Computed values

| formula | case | method | remark | result |
|---|---|---|---|---|
| clean α-Al2O3(0001) surface | C atom (bonded to H, C and 2 Co, and to Al of the surface) of intact adsorbed dicobalt hexacarbonyl tert-butylacetylene, coverage 0.73 × 10¹⁴ cm⁻² | PBEsol ΔSCF on r²SCAN+rVV10 geometries | not checked against measurements; a bond of the surface opens | core-level C 1s binding-energy shift (relative to C bonded to H, C and 2 Co in gaseous CCTBA) 0.01 eV |
| fluorinated monoclinic HfO2(001), with 7.6 bridging F per nm² | C atom (in C2H5O; bonded to 2 H, O and C) of reacted Si(OEt)4 (split into C6H15O3Si (on Hf and O) and C2H5O (on Hf)), coverage 0.95 per nm² | HSE06 ΔSCF on r²SCAN+rVV10 geometries | not checked against measurements; one of several forms of this termination; the surface is metastable, as it has a lower form; other products may be lower | C 1s binding energy shift relative to gas-phase Si(OC2H5)4 (C bonded to 2 H, O and C) -0.51 eV |
| α-cristobalite SiO2(101) with 4.9 single silanols per nm² | C atom (in a molecule with no bond to the surface; bonded to H, 2 C and Ru; C-C 1.44 to 1.52 Å, C-Ru 2.16 Å; one of 4 alike) of intact adsorbed (benzene)(1,3-cyclohexadiene)ruthenium, coverage 0.61 per nm² | PBEsol ΔSCF on r²SCAN+rVV10 geometries | not checked against measurements | core-level C 1s binding-energy shift (relative to C bonded to H, 2 C and Ru in gaseous Ru(C6H6)(chd), a mean over 4 such atoms) -0.05 eV |
| bare β-Si3N4(0001) | C atom (in C5HF6O2; bonded to H and 2 C, and to Si of the surface) of reacted hexafluoroacetylacetone (enol) (split into C5HF6O2 (on N and Si) and H (on N)), coverage 0.67 per nm² | PBEsol ΔSCF on r²SCAN+rVV10 geometries | not checked against measurements; the surface is metastable, as it has a lower form; other products may be lower | chemical shift ΔE_b of the C 1s binding energy relative to the C site bonded to H and 2 C in gas-phase hfacH -1.49 eV |
| hydroxylated anatase TiO2 (001) facet with 4.7 singly coordinated OH groups per nm² | C atom (in C2H5O; bonded to 2 H, O and C) of the adsorbed product of the step OH* + EtOH → OEt* + H2O, coverage 0.78 × 10¹⁴ cm⁻² | HSE06 ΔSCF on r²SCAN+rVV10 geometries | not checked against measurements; the real surface's full reconstruction is left out; the product may have lower forms | ΔBE C 1s vs. C bonded to 2 H, O and C in EtOH(g) -0.61 eV |
| bare Cu(111) | C atom (in C6H5CoO; bonded to H, 2 C and Co; one of 5 alike) of the adsorbed product of the step CoCp(CO)2 → Co(C5H5)(CO)* + CO*, coverage 1.14 per nm² | PBEsol ΔSCF on r²SCAN+rVV10 geometries | not checked against measurements; not fully relaxed in its magnetic state; the product may have lower forms | core-level C 1s binding-energy shift (relative to C bonded to H, 2 C and Co in gaseous CoCp(CO)2, after adding the adsorbate-free surface's work function) -1.73 eV |
| clean AlN(10-10) | C atom (bonded to H and 2 C; 3.5 Å above the adsorbate-free surface's top heavy atom) of adsorbed Pt(MeCp)Me3 (with a ligand detached from its metal), coverage 1.08 × 10¹⁴ cm⁻² | r²SCAN ΔSCF on r²SCAN+rVV10 geometries | not checked against measurements; partly dissociated, with a bond stretched by over 18% | core-level C 1s binding-energy shift (relative to C bonded to H, 2 C and Pt in gaseous Pt(MeCp)Me3, 1.43, 1.43 and 2.33 Å from its heavy neighbours) -0.93 eV; initial-state part of the C 1s shift (relative to C bonded to H, 2 C and Pt in gaseous Pt(MeCp)Me3, 1.43, 1.43 and 2.33 Å from its heavy neighbours) 0.07 eV; final-state (screening) part of the C 1s shift (relative to C bonded to H, 2 C and Pt in gaseous Pt(MeCp)Me3, 1.43, 1.43 and 2.33 Å from its heavy neighbours) -1.00 eV |
| bare (100) face of diamond, reconstructed 2×1 with symmetric dimers | C atom (in C2H3O2; bonded to 2 O and C, and to C of the surface) of reacted acetic acid (split into C2H3O2 (on C) and H (on C)), coverage 0.99 × 10¹⁴ cm⁻² | PBEsol ΔSCF on r²SCAN+rVV10 geometries | not checked against measurements; other products may be lower | C 1s BE shift (reference: C attached to C and 2 O in AcOH vapor) -1.99 eV |
| clean (100) surface of germanium with p(2×2) ordering of buckled dimers | C atom (bonded to N and 2 C; one of 2 alike) of intact adsorbed benzotriazole, coverage 0.78 × 10¹⁴ cm⁻² | r²SCAN ΔSCF on r²SCAN+rVV10 geometries | not checked against measurements; less sure, as electrons probably drifted into a level that the hole pulls down | core-level C 1s binding-energy shift (relative to C bonded to N and 2 C in gaseous benzotriazole, a mean over 2 such atoms) -0.14 eV; final-state (screening) part of the C 1s shift (relative to C bonded to N and 2 C in gaseous benzotriazole, a mean over 2 such atoms) -1.75 eV |
| gaseous butanal | C atom (bonded to 2 H and 2 C; C-C 1.50 to 1.52 Å), isolated molecule | CCSD(T) with a fixed core hole on r²SCAN+rVV10 geometries | - | C 1s XPS peak shift in binding energy, referenced to C with 4 bonded H neighbours in CH4 vapour 0.25 eV |
| pristine (010) facet of Pnma NiSi (smallest lattice constant b) | C atom (bonded to H and 2 C; one of 2 alike) of intact adsorbed CoCp2, coverage 0.89 × 10¹⁴ cm⁻² | RPBE ΔSCF on r²SCAN+rVV10 geometries | not checked against measurements; the thin slab distorts; the surface is metastable, as it has a lower form; partly dissociated, with a bond stretched by over 18%; a bond of the surface opens | work-function-corrected C 1s binding energy shift vs. C with 4 bonded H neighbours in CH4 vapour (Φ of the adsorbate-free surface added) -2.17 eV |
| hydroxylated monoclinic ZrO2(-111), with 4.5 bridging OH per nm² | C atom (bonded to 3 H and N; one of 6 alike) of intact adsorbed ZrCp(NMe2)3, coverage 0.75 per nm² | PBEsol ΔSCF on r²SCAN+rVV10 geometries | not checked against measurements; partly dissociated, with a bond stretched by over 18%; a bond of the surface opens | C 1s core-level shift relative to C bonded to 3 H and N in gas-phase ZrCp(NMe2)3 -1.17 eV |